Relaxed structures from a DFT study of these cases:
- HfCl4 adsorbed on a full inhibitor layer of benzotriazole (bound by benzotriazole + OH* → C6H4N3* + H2O; 4.2 per nm²) on amorphous HfO2 with 6.7 OH per nm²
- the reaction [C6H4N3]* + HfCl4 → Cl* + [C6H4N3]HfCl3* at a full inhibitor layer of benzotriazole (bound by benzotriazole + OH* → C6H4N3* + H2O; 4.2 per nm²) on amorphous HfO2 with 6.7 OH per nm²
- the reaction HfCl4 → HfCl3* + Cl* at a full inhibitor layer of benzotriazole (bound by benzotriazole + OH* → C6H4N3* + H2O; 4.2 per nm²) on amorphous HfO2 with 6.7 OH per nm²
- the reaction O-H* + HfCl4 → O-HfCl3* + HCl at a full inhibitor layer of benzotriazole (bound by benzotriazole + OH* → C6H4N3* + H2O; 4.2 per nm²) on amorphous HfO2 with 6.7 OH per nm²
- HfCl4 adsorbed on a full inhibitor layer of benzotriazole (bound by benzotriazole + OH* → C6H4N3* + H2O; 4.2 per nm²), less one molecule per cell, on amorphous HfO2 with 6.7 OH per nm²
- the reaction HfCl4 → HfCl3* + Cl* at a full inhibitor layer of benzotriazole (bound by benzotriazole + OH* → C6H4N3* + H2O; 4.2 per nm²), less one molecule per cell, on amorphous HfO2 with 6.7 OH per nm²
- the reaction O-H* + HfCl4 → O-HfCl3* + HCl at a full inhibitor layer of benzotriazole (bound by benzotriazole + OH* → C6H4N3* + H2O; 4.2 per nm²), less one molecule per cell, on amorphous HfO2 with 6.7 OH per nm²

They can include metastable forms and reference structures, such as a clean host or a free molecule. Learned potentials proposed many of the starting structures, and made any amorphous part.

A slab (C24Cl4H26Hf29N12O59), relaxed in r2SCAN+rVV10 with the first 49 atoms held:
154
Lattice="11.0452 0 0 -0.3012 10.8186 0 0 0 32.5" pbc="T T F"
H 3.936 6.808 6
O 4.147 7.473 6.655
H 0.503 1.544 7.021
H 2.618 3.776 7.005
O 1.034 0.885 7.479
O 1.971 3.436 7.627
H 6.892 8.544 7.691
O 1.544 9.102 7.869
O 9.528 8.735 8.066
Hf 3.057 7.979 8.209
H 4.377 10.627 8.22
O 2.018 6.307 8.3
O 4.565 9.685 8.312
O 6.901 8.257 8.61
Hf -0.088 9.996 8.559
O 10.165 4.413 8.75
Hf 2.333 1.742 8.914
O 4.261 1.958 8.916
Hf 1.026 4.792 8.981
H 6.879 6.044 8.958
O 9.872 0.572 9.287
O 6.962 5.309 9.578
O 7.571 2.533 9.751
Hf 8.725 8.243 9.782
O 1.72 0.124 9.932
Hf 5.617 9.168 10.042
O 1.548 3.061 10.13
Hf 8.717 4.309 10.109
O 3.958 7.954 10.117
Hf 5.618 2.347 10.356
O 9.403 6.454 10.389
O 10.53 9.066 10.431
O 5.564 0.263 10.567
Hf 8.797 1.012 10.78
O 7.66 9.826 10.836
O 0.983 5.385 10.872
O 5.046 4.194 10.951
O 6.887 7.56 10.973
O 9.74 2.813 11.216
Hf 6.206 5.764 11.69
O 1.466 8.172 11.661
Hf 0.733 10.249 11.7
Hf -0.152 6.857 11.828
Hf 0.517 3.438 11.92
O 7.726 4.499 11.956
O 4.279 2.079 12.061
O 6.846 1.814 12.203
Hf 3.387 7.977 12.179
O 5.192 9.052 12.168
O 9.944 0.184 12.262
O 1.01 1.466 12.343
O 4.158 6.139 12.362
O 10.302 5.056 12.641
O 2.813 10.208 12.579
Hf 5.13 0.317 12.685
Hf 4.044 3.955 12.793
O 9.361 8.105 12.807
Hf 7.357 8.711 12.752
O 2.087 4.057 13.185
O 6.729 6.886 13.427
Hf 7.444 3.198 13.549
O 5.806 4.391 13.591
O 6.653 10.445 13.557
O 0.408 9.901 13.696
O 0.386 6.917 13.94
Hf 10.752 1.05 13.969
O -0.012 3.116 14.087
O 3.011 8.158 14.246
O 8.854 1.783 14.292
O 4.374 0.273 14.673
O 3.835 2.969 14.688
O 8.285 4.764 14.716
Hf 10.339 5.111 14.653
Hf 2.222 10.093 14.706
Hf 10.126 8.584 14.75
O 6.508 1.943 14.92
O 7.854 8.653 14.945
O 1.582 1.131 15.092
Hf 1.853 3.18 15.134
Hf 7.877 0.24 15.17
Hf 7.508 6.559 15.22
O 9.554 10.511 15.341
Hf 1.912 6.956 15.463
O 1.14 5.067 15.557
O 9.49 6.795 15.636
O 0.904 8.682 15.798
Hf 4.87 1.798 15.965
O 3.66 5.985 15.965
N 10.133 3.772 16.572
O 6.7 0.411 16.847
N 0.131 2.954 16.799
O 6.274 6.188 16.812
H 6.665 3.679 16.94
O 3.175 3.2 17.02
O 5.71 3.518 16.991
N 2.872 10.187 16.963
N 4.044 0.289 17.444
N 9.154 3.628 17.432
Hf 4.404 5.101 17.431
H 6.231 10.568 17.524
H 6.364 6.87 17.55
N 1.685 6.614 17.741
H 2.718 2.925 17.825
C 10.848 2.225 17.892
N 2.426 9.385 17.889
H 1.432 0.824 18.222
C 9.571 2.671 18.307
N 0.577 6.958 18.318
N 2.326 5.579 18.357
C 0.487 1.214 18.579
C 4.179 0.02 18.772
N 5.923 7.465 18.973
C 3.004 9.767 19.051
N 5.016 6.551 19.243
C 1.518 5.226 19.393
C 0.424 6.126 19.377
C 8.967 2.156 19.459
H 5.75 1.299 19.561
H 7.923 9.394 19.628
C 10.925 0.715 19.712
C 4.996 0.556 19.776
H 8.004 2.522 19.799
Cl 4.636 3.636 19.757
C 6.308 8.025 20.141
C 9.669 1.193 20.153
H 2.18 3.308 20.228
C 1.525 4.165 20.323
C 10.42 6.047 20.296
H 9.598 6.752 20.251
H 0.078 10.755 20.279
C 7.321 8.954 20.416
C 2.809 9.292 20.355
N 4.743 6.49 20.561
H 2.114 8.487 20.561
C 4.79 0.088 21.057
H 9.249 0.796 21.067
C 0.462 4.094 21.218
C 10.463 5.032 21.229
C 5.538 7.427 21.159
C 3.536 9.906 21.35
C 7.529 9.252 21.742
Hf 3.829 4.722 21.807
H 5.382 0.496 21.867
H 0.441 3.268 21.916
H 9.667 4.928 21.954
H 8.322 9.932 22.024
H 3.406 9.593 22.378
C 5.722 7.794 22.5
Cl 3.078 2.714 22.802
C 6.727 8.695 22.763
Cl 2.534 6.368 22.871
Cl 5.835 4.64 22.992
H 5.117 7.386 23.295
H 6.915 8.987 23.789
